{"formula": "cubic zinc telluride", "case": "antimony atom occupying a zinc lattice site", "xc": "r2SCAN+rVV10", "unpaired electrons (charge +2)": 1, "unpaired electrons (charge +1)": 0.0, "unpaired electrons (charge 0)": 1, "unpaired electrons (charge -1)": 0.0, "unpaired electrons (charge -2)": 1, "local moment on the Sb atom (charge +2, in its PAW sphere) [μB]": 0.08}
{"formula": "α-quartz germanium oxide", "sg": "P3_121, no. 152", "case": "indium atom occupying a germanium lattice site", "xc": "r²SCAN", "remark": "the spin is unsure", "unpaired electrons (charge +3)": 2, "unpaired electrons (charge 0)": 1, "unpaired electrons (charge -1)": 0.0, "local moment on the In atom (charge +3, in its PAW sphere) [μB]": 0.00}
{"formula": "Si2ON2", "sg": "Cmc21", "case": "Zr on Si's site", "xc": "r²SCAN", "remark": "the spin is unsure", "unpaired electrons (charge +1)": 1, "unpaired electrons (charge 0)": 0.0, "unpaired electrons (charge -2)": 0.0}
{"formula": "diamond-cubic germanium", "sg": "Fd-3m, no. 227", "case": "palladium on a lattice site", "xc": "r²SCAN", "remark": "the spin is unsure", "unpaired electrons (charge 0)": 0.0, "unpaired electrons (charge -1)": 1, "unpaired electrons (charge -2)": 0.0, "local moment on the Pd atom (charge -1, in its PAW sphere) [μB]": 0.20}
{"formula": "alpha-aluminum trifluoride", "case": "iron atom occupying an aluminum lattice site", "xc": "r²SCAN", "unpaired electrons (charge +2)": 3, "unpaired electrons (charge +1)": 4, "unpaired electrons (charge 0)": 5, "unpaired electrons (charge -1)": 4, "local moment on the Fe atom (charge +2, in its PAW sphere) [μB]": 2.50, "local moment on the Fe atom (charge +1, in its PAW sphere) [μB]": 3.45}
{"formula": "β-trisilicon tetranitride", "case": "boron atom occupying a silicon lattice site", "xc": "r²SCAN", "unpaired electrons (charge 0)": 1, "unpaired electrons (charge -1)": 0.0, "local moment on the B atom (charge 0, in its PAW sphere) [μB]": -0.02}
{"formula": "ferroelectric lithium metatantalate", "case": "interstitial tungsten", "xc": "r²SCAN", "remark": "the spin is unsure; a lower state may be missing", "unpaired electrons (charge +1)": 1, "unpaired electrons (charge 0)": 0.0, "local moment on the W atom (charge +1, in its PAW sphere) [μB]": 0.78}
{"formula": "InAl7N8", "sg": "Cm, no. 8", "case": "magnesium atom occupying an aluminum lattice site, an ordered alloy, on the 2a site with 4 N neighbours at a mean 1.91 Å", "xc": "r²SCAN", "unpaired electrons (charge 0)": 1, "unpaired electrons (charge -1)": 0.0}
{"formula": "cuprite (dicopper oxide)", "case": "interstitial hydrogen", "xc": "r²SCAN", "unpaired electrons (charge +1)": 0.0, "unpaired electrons (charge 0)": 1, "unpaired electrons (charge -1)": 0.0, "local moment on the H atom (charge 0, in its PAW sphere) [μB]": 0.07}
{"formula": "cubic yttrium(III) oxide", "case": "silver atom occupying an yttrium lattice site, on the 8a site with 6 O neighbours at a mean 2.28 Å", "xc": "r²SCAN", "remark": "the spin is unsure", "unpaired electrons (charge +2)": 0.0, "unpaired electrons (charge +1)": 1, "unpaired electrons (charge -1)": 1, "unpaired electrons (charge -2)": 0.0, "local moment on the Ag atom (charge +1, in its PAW sphere) [μB]": 0.26, "local moment on the Ag atom (charge -1, in its PAW sphere) [μB]": 0.42}
{"formula": "alpha-Al2O3", "sg": "R-3c", "case": "interstitial Au", "xc": "r²SCAN", "remark": "the spin is unsure; a lower state may be missing; the guest may have taken a host atom's site", "unpaired electrons (charge +5)": 0.0, "unpaired electrons (charge +4)": 1, "unpaired electrons (charge +3)": 2, "unpaired electrons (charge +2)": 1, "unpaired electrons (charge +1)": 0.0, "local moment on the Au atom (charge +4, in its PAW sphere) [μB]": 0.40}
{"formula": "2H-aluminium nitride", "case": "interstitial gold", "xc": "r²SCAN", "remark": "the spin is unsure; a lower state may be missing", "unpaired electrons (charge +2)": 1, "unpaired electrons (charge +1)": 0.0, "unpaired electrons (charge 0)": 1, "unpaired electrons (charge -1)": 0.0, "local moment on the Au atom (charge +2, in its PAW sphere) [μB]": 0.23, "local moment on the Au atom (charge 0, in its PAW sphere) [μB]": 0.25}
{"formula": "cristobalite-like germanium(IV) selenide", "sg": "I-42d, no. 122", "case": "tungsten atom occupying a germanium lattice site", "xc": "r2SCAN+rVV10", "remark": "the spin is unsure", "unpaired electrons (charge +2)": 0.0, "unpaired electrons (charge +1)": 1, "unpaired electrons (charge 0)": 0.0, "local moment on the W atom (charge +1, in its PAW sphere) [μB]": 0.69}
{"formula": "α-stannous oxide", "sg": "P4/nmm, no. 129", "case": "boron atom occupying an oxygen lattice site", "xc": "r2SCAN+rVV10", "unpaired electrons (charge +2)": 1}
{"formula": "cadmoselite (cadmium(II) selenide)", "case": "interstitial molybdenum", "xc": "r2SCAN+rVV10", "remark": "the spin is unsure; a lower state may be missing", "unpaired electrons (charge +3)": 3, "unpaired electrons (charge +2)": 4, "unpaired electrons (charge +1)": 5, "local moment on the Mo atom (charge +3, in its PAW sphere) [μB]": 2.61, "local moment on the Mo atom (charge +2, in its PAW sphere) [μB]": 3.24, "local moment on the Mo atom (charge +1, in its PAW sphere) [μB]": 3.74}
{"formula": "B20 ruthenium monosilicide", "case": "interstitial sodium", "xc": "r²SCAN", "remark": "a lower state may be missing", "unpaired electrons (charge +1)": 0.0, "unpaired electrons (charge 0)": 1}
{"formula": "B-tantalum(V) oxide", "case": "lead atom occupying a tantalum lattice site", "xc": "r²SCAN", "unpaired electrons (charge +1)": 0.0, "unpaired electrons (charge 0)": 1, "unpaired electrons (charge -1)": 0.0, "unpaired electrons (charge -3)": 0.0}
{"formula": "wurtzite cadmium(II) sulfide", "sg": "P6_3mc, no. 186", "case": "interstitial boron", "xc": "r2SCAN+rVV10", "remark": "the spin is unsure; a lower state may be missing", "unpaired electrons (charge +3)": 0.0, "unpaired electrons (charge +1)": 0.0, "unpaired electrons (charge 0)": 1, "local moment on the B atom (charge 0, in its PAW sphere) [μB]": 0.19}
{"formula": "zinc blende gallium(III) antimonide", "sg": "F-43m, no. 216", "case": "cobalt atom occupying a gallium lattice site", "xc": "r2SCAN+rVV10", "unpaired electrons (charge 0)": 2, "unpaired electrons (charge -1)": 3, "local moment on the Co atom (charge 0, in its PAW sphere) [μB]": 1.95, "local moment on the Co atom (charge -1, in its PAW sphere) [μB]": 2.09}
{"formula": "3R-molybdenum(IV) sulfide", "case": "germanium atom occupying a molybdenum lattice site", "xc": "r2SCAN+rVV10", "remark": "the spin is unsure", "unpaired electrons (charge 0)": 2, "unpaired electrons (charge -1)": 1, "unpaired electrons (charge -2)": 0.0, "local moment on the Ge atom (charge 0, in its PAW sphere) [μB]": 0.01, "local moment on the Ge atom (charge -1, in its PAW sphere) [μB]": 0.00}
{"formula": "silicon carbodiimide nitride (Si2CN4)", "sg": "Aea2, no. 41", "case": "indium atom occupying a silicon lattice site", "xc": "r²SCAN", "unpaired electrons (charge 0)": 1, "unpaired electrons (charge -1)": 0.0, "unpaired electrons (charge -3)": 0.0}
{"formula": "rutile titania", "sg": "P4_2/mnm, no. 136", "case": "silver atom occupying a titanium lattice site", "xc": "r²SCAN", "remark": "the spin is unsure", "unpaired electrons (charge +1)": 0.0, "unpaired electrons (charge 0)": 1, "unpaired electrons (charge -2)": 1, "unpaired electrons (charge -3)": 0.0, "local moment on the Ag atom (charge 0, in its PAW sphere) [μB]": 0.35, "local moment on the Ag atom (charge -2, in its PAW sphere) [μB]": 0.47}
{"formula": "YAG (yttrium aluminum garnet)", "case": "sodium atom occupying an aluminum lattice site, on the 16a site with 6 O neighbours at a mean 1.92 Å", "xc": "r²SCAN", "remark": "a lower state may be missing", "unpaired electrons (charge -1)": 1, "unpaired electrons (charge -2)": 0.0}
{"formula": "zinc blende ZnSe", "case": "germanium atom occupying a selenium lattice site", "xc": "r²SCAN", "remark": "the spin is unsure", "unpaired electrons (charge +2)": 0.0, "unpaired electrons (charge -1)": 1, "unpaired electrons (charge -2)": 0.0}